First-principles data

When half-Heusler ScPtSb (F-43m) is calculated with GGA-PBE, the cell volume per atom is 21.8 Å³ per atom.
We ran GGA-PBE on Mg6S5Se (P3m1) and found that its directionally averaged hole effective mass (harmonic mean) is 0.735 m_0.
We ran GGA-PBE on monoclinic In2CdSe2Te2 (C2) and found that its transverse wave speed cT in a polycrystalline solid is 1.571 km/s and its Debye temperature from elastic constants is 161.2 K.
We ran r²SCAN on tetragonal InRuLa2O6 (I4/m) and found that its electronic DOS in a window of about ±0.2 eV centered on the Fermi energy is 0.439 states/eV per atom, its DOS spin polarization near EF is -100 % and its largest local magnetic moment (spin contribution) is 0.806 μ_B.
When orthorhombic CdMg5O6 (Cmmm) is calculated with MACE-MPA-0 (machine-learned potential), the E_form is -2.48 eV per atom.
We ran PBE+D3(BJ) on trigonal Zr2SSe2Te (P3m1) (uniaxially strained by +2% along [1-100], zero transverse strain) and found that its average nearest-neighbour interatomic distance is 2.696 angstrom, its d_min(Te–first shell) is 2.919 angstrom and its longest center-to-vertex distance in the Te coordination polyhedron is 2.943 angstrom.
We ran HSE on a sheet of GeS (remark: doubtful) and found that its E_vac − E_CBM is 3.80 eV.
We ran r²SCAN on orthorhombic AgCo3 (Pmmm) (biaxially strained by +3% in the (001) plane, cell otherwise fixed) and found that its net spin moment is 1.45 μ_B/atom.
We ran MACE-MPA-0 (machine-learned potential) on Hf2NbTi3C6 (C2/m) (-2.4% biaxial strain in the (001) plane) and found that its cell volume per atom is 10.8 Å³ per atom.
When trigonal MoWSe3Te (P3m1) is calculated with PBE+D3(BJ), the directionally averaged hole effective mass (harmonic mean) is 1.073 m_0.
When cubic AgW (Pm-3m) is calculated with GGA-PBE, the cell parameter a is 3.214 angstrom, the theoretical density is 14.59 g cm⁻³, the average nearest-neighbour interatomic distance is 2.783 angstrom, the d_min(W–first shell) is 2.783 angstrom and the longest center-to-vertex distance in the W coordination polyhedron is 2.783 angstrom.
We ran HSE06@PBE on Li2CdZnP2 (R3m) (-3% uniaxial strain along [1-100]) and found that its calculated electronic band gap is 1.57 eV.
When monoclinic W2CdZnO8 (P2) (+0.8% strain applied along the [100] axis) is calculated with GGA-PBE, the strain energy per atom is 0.249 meV per atom and the σ (uniaxial, tension positive) is 0.972 GPa.
When TiTaSi4 (F222) (+2% biaxial strain in the (010) plane, other dimensions held) is calculated with GGA-PBEsol, the electronic DOS in a window of about ±0.2 eV centered on the Fermi energy is 0.278 states/eV per atom, the strain energy per atom is 16.68 meV per atom and the average in-plane stress (tensile positive) is 9.270 GPa.
We ran HSEsol on an ultrathin sheet of AlHO2 and found that its E_vac − E_VBM is 6.84 eV.
When trigonal Ta5Ti3C4 (P3m1) (-1.5% strain applied along the [0001] axis) is calculated with GGA-PBE, the cell volume per atom is 13.4 Å³ per atom.